formula  system  theory  remark  C_Q(⁷¹Ga) [MHz]  asymmetry parameter of the nuclear quadrupole interaction
glassy Ga2O3  Ga atom (bonded to 4 O; 3.96 Å from the defect) at an O vacancy with one H 2.4 Å away (charge -1; as H on metal; the missing O was bonded to 4 Ga; the metals nearest to the vacant site are Ga at 1.2 Å, Ga at 1.5 Å, Ga at 3.2 Å, Ga at 3.4 Å and Ga at 3.4 Å)  DFT-r2SCAN  such values missed their lab check; a learned potential made the glass; metals trap two of the electrons  13.5  0.10